Relaxed structures from a DFT study of one Cl atom on free-standing monolayer 1H-WS2 with two S vacancies, one in each face and as close as they can be

They can include metastable forms, forms that only their symmetry keeps from distorting, and reference structures, such as a clean host or a free molecule. Many lattices were held, and may come from another functional. Learned potentials proposed many of the starting structures, and made any amorphous part.

A sheet (1 Cl, 52 S and 27 W atoms, net moment 1 μB), relaxed in r2SCAN+rVV10:
80
Lattice="14.2861 8.2481 0 -14.2861 8.2481 0 0 0 17" pbc="T T F"
S -0.003 5.443 6.845
S -6.364 5.478 6.813
S -3.166 5.454 6.823
S 3.159 5.454 6.822
S 6.357 5.478 6.813
S -7.978 8.23 6.818
S -4.771 8.225 6.811
S -1.589 8.219 6.821
S 1.581 8.219 6.821
S 4.763 8.226 6.811
S 7.971 8.229 6.818
S -9.55 10.966 6.825
S -6.349 10.982 6.815
S -3.162 10.993 6.827
S -0.004 10.988 6.839
S 3.155 10.994 6.826
S 6.342 10.982 6.815
S 9.543 10.965 6.825
S -4.718 13.748 6.843
S 4.711 13.748 6.842
S -1.529 2.65 6.868
S 1.523 2.651 6.867
S -11.254 8.246 6.89
S 11.247 8.245 6.891
S -1.521 13.793 6.891
S 1.511 13.794 6.892
W -3.165 3.628 8.397
W -0.003 3.625 8.438
W 3.158 3.629 8.396
W -7.956 6.398 8.378
W -4.768 6.388 8.369
W -1.591 6.385 8.386
W 1.584 6.385 8.386
W 4.76 6.388 8.369
W 7.948 6.397 8.378
W -9.557 9.146 8.395
W -6.366 9.142 8.368
W -3.181 9.143 8.373
W -0.004 9.138 8.384
W 3.173 9.143 8.373
W 6.358 9.142 8.368
W 9.551 9.145 8.395
W -7.943 11.892 8.373
W -4.758 11.897 8.383
W -1.584 11.896 8.411
W 1.576 11.897 8.41
W 4.751 11.897 8.382
W 7.936 11.892 8.373
W -3.135 14.653 8.431
W 3.127 14.654 8.43
W -1.468 0.902 8.479
W 1.462 0.905 8.48
W -0.006 14.658 8.528
S -6.358 5.478 9.929
S -3.187 5.476 9.94
S 3.18 5.477 9.939
S 6.35 5.478 9.929
S -7.95 8.229 9.936
S -4.775 8.224 9.925
S -1.598 8.224 9.938
S 1.591 8.224 9.938
S 4.767 8.224 9.925
S 7.943 8.23 9.936
S -9.524 10.978 9.941
S -6.357 10.974 9.93
S -3.186 10.963 9.945
S 3.179 10.964 9.944
S 6.348 10.974 9.93
S 9.516 10.977 9.942
S 4.756 13.727 9.95
S -1.605 2.725 10.002
S 1.6 2.728 10.003
S -0.003 5.491 9.963
S -11.138 8.248 9.979
S 11.133 8.248 9.979
S -0.003 10.957 9.957
S -4.764 13.727 9.951
S -1.603 13.691 10.019
S 1.595 13.692 10.017
Cl -0.004 16.451 10.189

A sheet (1 Cl, 52 S and 27 W atoms, net moment 1 μB), relaxed in r2SCAN+rVV10:
80
Lattice="14.2861 8.2481 0 -14.2861 8.2481 0 0 0 17" pbc="T T F"
S -1.524 2.629 5.743
S 1.566 2.629 5.746
S -6.335 5.487 5.75
S -3.145 5.461 5.746
S 0.02 5.455 5.748
S 3.184 5.459 5.746
S 6.375 5.489 5.747
S -7.946 8.239 5.745
S -1.566 8.229 5.749
S 1.607 8.23 5.748
S 7.987 8.241 5.748
S 11.248 8.249 5.748
S -11.208 8.252 5.746
S -9.514 10.978 5.743
S -6.324 10.988 5.747
S -3.135 11.006 5.746
S 0.02 10.996 5.745
S 3.176 11.006 5.746
S 6.364 10.988 5.749
S 9.554 10.976 5.747
S -4.714 13.75 5.749
S -1.496 13.824 5.747
S 1.535 13.824 5.746
S 4.753 13.75 5.749
S -4.742 8.237 5.751
S 4.782 8.235 5.75
W -3.139 3.618 7.304
W 0.023 3.597 7.301
W 3.176 3.613 7.301
W -7.935 6.408 7.304
W -4.736 6.395 7.305
W -1.564 6.384 7.306
W 1.604 6.386 7.304
W 4.776 6.392 7.303
W 7.973 6.408 7.304
W 12.894 9.047 7.299
W -12.847 9.054 7.3
W -9.549 9.153 7.301
W -6.342 9.152 7.303
W -3.149 9.162 7.305
W 0.021 9.155 7.304
W 3.189 9.162 7.304
W 6.38 9.151 7.305
W 9.59 9.153 7.306
W -7.919 11.9 7.302
W -4.728 11.912 7.303
W -1.544 11.938 7.302
W 1.583 11.938 7.301
W 4.766 11.912 7.304
W 7.959 11.898 7.306
W -3.104 14.678 7.303
W 3.142 14.68 7.301
W 0.02 14.841 7.3
S -1.528 2.625 8.812
S 1.567 2.627 8.855
S -6.336 5.489 8.861
S -3.146 5.46 8.864
S 0.021 5.453 8.861
S 3.184 5.457 8.86
S 6.374 5.487 8.859
S -7.948 8.241 8.86
S -4.743 8.238 8.859
S -1.565 8.231 8.861
S 1.607 8.23 8.86
S 4.781 8.235 8.858
S 7.986 8.24 8.862
S 11.248 8.249 8.857
S -11.209 8.252 8.854
S -9.515 10.976 8.858
S -6.325 10.989 8.859
S -3.135 11.008 8.861
S 0.021 10.999 8.86
S 3.174 11.007 8.86
S 6.362 10.988 8.861
S 9.555 10.976 8.864
S -4.714 13.75 8.858
S -1.495 13.825 8.855
S 1.534 13.826 8.855
S 4.751 13.751 8.857
Cl -1.669 2.858 11.257

A sheet (1 Cl, 52 S and 27 W atoms, net moment 1 μB), relaxed in r2SCAN+rVV10:
80
Lattice="14.2861 8.2481 0 -14.2861 8.2481 0 0 0 17" pbc="T T F"
S -4.748 2.744 6.838
S 4.737 2.735 6.819
S -6.36 5.5 6.819
S -3.169 5.48 6.828
S -0.006 5.457 6.845
S 3.157 5.469 6.818
S 6.36 5.5 6.812
S 9.574 5.528 6.842
S -7.971 8.248 6.818
S -1.585 8.243 6.82
S 1.583 8.239 6.818
S 4.764 8.244 6.811
S -4.765 8.253 6.811
S 7.97 8.254 6.825
S -6.344 11.007 6.811
S -3.153 11.025 6.823
S 0.002 11.014 6.836
S 3.161 11.013 6.827
S 6.345 11.003 6.821
S 4.724 13.763 6.845
S 1.518 2.642 6.876
S -1.553 2.676 6.877
S -11.236 8.24 6.874
S 11.232 8.283 6.9
S -1.496 13.837 6.9
S 1.544 13.816 6.875
W -0.014 3.637 8.436
W 3.157 3.64 8.389
W -6.352 3.668 8.383
W -3.171 3.661 8.409
W 6.344 3.663 8.368
W -7.95 6.419 8.382
W -4.766 6.418 8.373
W -1.59 6.41 8.387
W 1.583 6.403 8.382
W 4.759 6.404 8.367
W 7.95 6.419 8.379
W 11.155 6.441 8.43
W -9.555 9.162 8.389
W -6.361 9.168 8.366
W -3.174 9.173 8.372
W 0.001 9.163 8.381
W 3.174 9.161 8.373
W 6.355 9.162 8.373
W 9.542 9.171 8.408
W -4.752 11.924 8.379
W -1.573 11.928 8.406
W 1.585 11.921 8.407
W 4.755 11.915 8.387
W 3.144 14.665 8.436
W -1.522 0.949 8.514
W -12.808 9.096 8.464
W 0.066 14.71 8.511
S 4.761 2.749 9.935
S -6.354 5.507 9.936
S -3.186 5.513 9.946
S 3.176 5.487 9.934
S 6.35 5.495 9.926
S 9.531 5.502 9.949
S 1.591 8.242 9.936
S 4.764 8.237 9.926
S 7.935 8.247 9.943
S -7.946 8.256 9.934
S -4.77 8.257 9.925
S -1.593 8.251 9.936
S -6.352 11 9.926
S -3.176 10.998 9.941
S 3.179 10.982 9.946
S 6.347 10.992 9.938
S 1.593 2.72 9.981
S -4.775 2.757 9.955
S -1.613 2.778 10.022
S -9.517 5.495 9.959
S -0.001 5.506 9.958
S -11.132 8.266 9.982
S 11.105 8.262 10.001
S 0 10.984 9.953
S -1.575 13.737 9.998
S 1.598 13.712 10.021
Cl 14.268 8.239 10.189
